DFT results

| crystal | symmetry | system | theory | remark | result |
|---|---|---|---|---|---|
| MnFe2Co4Ni5 | Pmm2 | +1.6% biaxial strain in the (001) plane | MACE-MPA-0 (machine-learned potential) | - | atomic volume 11.4 A^3/atom |
| cubic KP4Sc3V | P-43m | - | PET-OMat-S (machine-learned potential) | - | heat of formation -0.80 eV per atom |
| cubic BaFH | F-43m | - | SevenNet-l3i5 (machine-learned potential) | - | atomic volume 20.2 A^3/atom |
| In5AlP6 | Cm | - | MACE-MPA-0 (machine-learned potential) | without LO-TO splitting | highest optical phonon frequency at Γ 388 1/cm |
| tetragonal O6Pb2SnTi | P4/mmm | - | PBEsol | - | mass per unit volume 8.790 g cm⁻³; average nearest-neighbor distance 2.130 Å; lattice parameter a 4.008 Å; lattice parameter c 7.961 Å; avg. NN distance at the Pb site (12 neighbors) 2.828 Å |
| trigonal Al2AsP | P3m1 | - | r2SCAN | - | lowest q = 0 optical phonon frequency ν_opt (minus sign if imaginary) 52.57 1/cm; mean electronic dielectric constant ε_∞ 7.762; long-wavelength refractive index n_∞ averaged over polarisation directions 2.786; birefringence Δn (n_e − n_o) 0.000 |
| rhombohedral GeSi4 | R3m | uniaxial strain ∥ [11-20]: +3%, transverse dimensions constant | PBE | - | calculated minimum direct band gap 0.965 eV |
| delafossite AgN2Ta | R-3m | - | HSE06@PBE | - | calculated E_gap 1.88 eV |
| SrAl6ZrO12 | C2 | -2% biaxial strain in the (100) plane | HSE06@PBE | - | calculated E_gap 5.59 eV |
| trigonal AgCl2Li | P3m1 | - | PET-OMat-S (machine-learned potential) | without LO-TO splitting | highest optical phonon frequency at Γ 316 1/cm |
| LaYB8C4 | I4/mmm | - | LDA | - | atomic volume 9.0 A^3/atom |
| RbBF4 | P4/mbm | - | PBE | - | calculated minimum direct band gap 6.006 eV |
| orthorhombic LiO7Rb3V2 | C2221 | - | PBE+U | - | largest single-site spin moment (m_max) 0.000 μB |
| orthorhombic InN4Sc3 | Cmmm | -2.4% (001) biaxial strain | HSE06 | - | calculated E_gap 1.69 eV |
| monoclinic C2N3Nb2W3 | Pm | - | LDA | - | calculated E_gap 0.00 eV |
| monoclinic FLi2MnO2 | Cc | - | r2SCAN | - | largest single-site spin moment (m_max) 3.335 μB |
| rhombohedral Cd2Li2NP | R3m | - | PBEsol | - | heat of formation -0.18 eV per atom |
| monoclinic N3Nb5V | Cm | +0.75% (001) biaxial strain | RPBE | - | density of states N(E) averaged over approximately E_F ± 0.2 eV 0.462 states/eV per atom |
| cubic NbW | Pm-3m | - | r2SCAN | - | heat of formation -0.04 eV per atom |
| rhombohedral Pb7S4Se3 | R3m | - | PBEsol | - | heat of formation -0.55 eV per atom |
| trigonal InSe4V | P3m1 | ferromagnetically ordered | PBE+D3(BJ) | - | net spin moment 0.15 μ_B/atom |
| L12 In3Y | - | - | r2SCAN | - | lowest q = 0 optical phonon frequency ν_opt (minus sign if imaginary) 90.58 1/cm |
| cubic GeHfO4 | F-43m | - | PBEsol | - | heat of formation -2.40 eV per atom |
| tetragonal LuO8Si2Ta | I-4m2 | - | MACE-MPA-0 (machine-learned potential) | - | B_0 208 GPa |